[PBE0-D3(BJ)/SMD//B3LYP-D4] the aqueous oxidation of the Ge-Si bond of Ge(OSiH3)(SiH3)2-SiH3 (a cluster model of SiGe under its native oxide) by HO2⁻, 3 further explicit waters, etchant at 1 mol/L, multistep oxidation (remark: this method missed its lab check; ωB97M-V's barriers for Ge and SiGe are far above those from measured etch rates): Gibbs energy of activation at 25 °C taken as the largest increase from the reactants or any preceding minimum = 25.7 kJ/mol, log10 of the per-bond transition state theory rate in s⁻¹ at 25 °C in 1 M etchant = 8.3
[ωB97M-V/SMD//B3LYP-D4] Ge–H bond cleavage in the germanium cluster model GeH(GeH3)2-H by HF2⁻ in aqueous solution, no further explicit waters, etchant at 1 mol/L, direct path with no adduct (remark: this method missed its lab check; with so few waters the separated reactants lie too high, so the etchant seems too reactive; ωB97M-V's barriers for Ge and SiGe are far above those from measured etch rates): Gibbs energy of activation at 25 °C taken as the largest increase from the reactants or any preceding minimum = 125.3 kJ/mol, log10 of the per-bond transition state theory rate in s⁻¹ at 25 °C in 1 M etchant = -9.2, log k_2 (Eyring, per bond, k_2 in M⁻¹ s⁻¹, 25 °C, infinite dilution) = -9.2
[r2SCAN-D4/SMD//B3LYP-D4] hydrolysis of Si(OSiH3)2F–OSiH3 (a cluster mimicking SiO2) at the Si–O bond promoted by H2SO4(aq), 3 additional explicit water molecules, 1 M preassociated etchant, associative pathway (remark: this method missed its lab check): Gibbs energy of activation at 25 °C taken as the largest increase from the reactants or any preceding minimum = 68.1 kJ/mol, log10 of the Eyring rate constant per bond (s⁻¹) at 25 °C and 1 M preassociated etchant = 0.9
[PBE0-D3(BJ)/SMD//B3LYP-D4] oxidation of GeH3–SiH3 (SiGe model cluster) at the Ge–Si bond by CH3COOOH(aq), 3 additional explicit waters, etchant concentration 1 mol L⁻¹, via a stepwise oxidation mechanism, not the lowest route located (remark: this method missed its lab check; ωB97M-V's barriers for Ge and SiGe are far above those from measured etch rates): Gibbs energy of activation at 25 °C taken as the largest increase from the reactants or any preceding minimum = 105.2 kJ/mol
[PBE0-D3(BJ)/SMD//B3LYP-D4] aqueous cleavage of the Si-N bond of SiF3-NHSiH3 (a cluster model of silicon nitride) by NH2OH (by its O), with 3 extra explicit water molecules and 1 M etchant, via an associative route (remark: this method missed its lab check; another path, with a much lower barrier, may be taken instead; ωB97M-V's Si-N barriers are far below those from measured etch rates): Gibbs energy of activation at 25 °C taken as the largest increase from the reactants or any preceding minimum = 42.2 kJ/mol, log10 of the per-bond transition state theory rate in s⁻¹ at 25 °C in 1 M etchant = 5.4
[ωB97M-V/C-PCM//B3LYP-D4] the aqueous cleavage of the Zr-N bond of ZrF3-NHZr(OH)3 (a cluster model of the oxidised surface of a nitride of Zr) by HF2⁻, 3 further explicit waters, etchant at 1 mol/L, a path on which the metal first binds the new group (remark: this method missed its lab check; another path, with a much lower barrier, may be taken instead; the metal has fewer neighbors than in many solids, so may react far more easily than its film; the metal may hold too few waters; ωB97M-V's barriers on metals are below measured ones; forms with a further bridge, which can be much lower, were left out): Gibbs energy of activation at 25 °C taken as the largest increase from the reactants or any preceding minimum = 95.0 kJ/mol, log10 of the per-bond transition state theory rate in s⁻¹ at 25 °C in 1 M etchant = -3.8
[LC-ωPBE-D3(BJ)/SMD//B3LYP-D4] Y–O bond cleavage in YCl2(H2O)-OY(OH)2(H2O) (a cluster model of Y2O3) by F⁻ in aqueous solution, 3 additional explicit waters, etchant concentration 1 mol L⁻¹, via initial coordination of the entering ligand to the metal, not the lowest route located (remark: this method missed its lab check; the metal has fewer neighbors than in many solids, so may react far more easily than its film; the metal may hold too few waters; ωB97M-V's barriers on metals are below measured ones; forms with a further bridge, which can be much lower, were left out): Gibbs energy of activation at 25 °C taken as the largest increase from the reactants or any preceding minimum = 47.9 kJ/mol
[ωB97M-V/SMD//B3LYP-D4] the aqueous cleavage of the Si-N bond of Si(NH2)3-NH2 (a cluster model of silicon nitride) by HF with HCl, 3 further explicit waters, etchant at 1 mol/L, its parts already together, an alternative to the lowest path found, associative path (remark: this method missed its lab check; ωB97M-V's Si-N barriers are far below those from measured etch rates): Gibbs energy of activation at 25 °C taken as the largest increase from the reactants or any preceding minimum = 41.3 kJ/mol
[r2SCAN-D4/SMD//B3LYP-D4] Si-N bond breaking by HF2⁻ (aqueous, SiO_xN_y cluster model Si(OSiH3)2(NH2)-NHSiH3), with 3 extra explicit water molecules and 1 M etchant, via an associative route (remark: this method missed its lab check; probably overstates the barrier, as another protonated group would leave first; ωB97M-V's Si-N barriers are far below those from measured etch rates): Gibbs energy of activation at 25 °C taken as the largest increase from the reactants or any preceding minimum = 40.6 kJ/mol, log10 of the per-bond transition state theory rate in s⁻¹ at 25 °C in 1 M etchant = 5.7
[PBE0-D3(BJ)/SMD//B3LYP-D4] cleavage of the Si–H bond in SiH2(SiH3)-H (Si cluster model) by aqueous HF2⁻, with 3 extra explicit water molecules and 1 M etchant, via an associative route (remark: this method missed its lab check): Gibbs energy of activation at 25 °C taken as the largest increase from the reactants or any preceding minimum = 72.0 kJ/mol, log10 of the per-bond transition state theory rate in s⁻¹ at 25 °C in 1 M etchant = 0.2
[PBE0-D3(BJ)/SMD//B3LYP-D4] aqueous reaction of OH⁻ and N(CH3)4⁺ with Si(OH)3-NH2 (a model cluster for Si3N4) that breaks the Si–N bond, associative mechanism, not the lowest pathway located, 3 additional explicit waters, preformed etchant complex at 1 mol/L (remark: this method missed its lab check; ωB97M-V's Si-N barriers are far below those from measured etch rates): Gibbs energy of activation at 25 °C taken as the largest increase from the reactants or any preceding minimum = 62.3 kJ/mol
[LC-ωPBE-D3(BJ)/SMD//B3LYP-D4] the aqueous cleavage of the Si-N bond of Si(NHSiH3)(NH2)2-NH2 (a cluster model of silicon nitride) by water, 3 further explicit waters, in pure water, an alternative to the lowest path found, associative path (remark: this method missed its lab check; ωB97M-V's Si-N barriers are far below those from measured etch rates): Gibbs energy of activation at 25 °C taken as the largest increase from the reactants or any preceding minimum = 75.4 kJ/mol
[PBE0-D3(BJ)/SMD//B3LYP-D4] the aqueous cleavage of the Si-O bond of Si(C2H5)(OH)2-OSiH3 (a cluster model of a low-k film or a silane's monolayer) by water, 3 further explicit waters, in pure water, associative path (remark: this method missed its lab check): Gibbs energy of activation at 25 °C taken as the largest increase from the reactants or any preceding minimum = 105.1 kJ/mol, log10 of the Eyring rate constant per bond (s⁻¹) in pure water at 25 °C = -5.6
[PBE0-D3(BJ)/SMD//B3LYP-D4] the aqueous cleavage of the Si-Si bond of Si(OSiH3)3-SiH3 (a cluster model of silicon under its native oxide) by water, 3 further explicit waters, in pure water, associative path (remark: this method missed its lab check): Gibbs energy of activation at 25 °C taken as the largest increase from the reactants or any preceding minimum = 116.7 kJ/mol, log10 of the Eyring rate constant per bond (s⁻¹) in pure water at 25 °C = -7.6
[PBE0-D3(BJ)/SMD//B3LYP-D4] the aqueous cleavage of the Si-H bond of Si(SiH3)2(OH)-H (a cluster model of silicon) by HF, 3 further explicit waters, etchant at 1 mol/L, associative path (remark: this method missed its lab check): Gibbs energy of activation at 25 °C taken as the largest increase from the reactants or any preceding minimum = 62.6 kJ/mol, log10 of the per-bond transition state theory rate in s⁻¹ at 25 °C in 1 M etchant = 1.8
[ωB97M-V/SMD//B3LYP-D4] aqueous cleavage of the Si-Si bond of Si(OSiH3)(SiH3)2-SiH3 (a cluster model of silicon under its native oxide) by water, 3 additional explicit water molecules, pure water, associative mechanism (remark: this method missed its lab check; a lower path may exist): Gibbs energy of activation at 25 °C taken as the largest increase from the reactants or any preceding minimum = 107.3 kJ/mol, log10 of the Eyring rate constant per bond (s⁻¹) in pure water at 25 °C = -6.0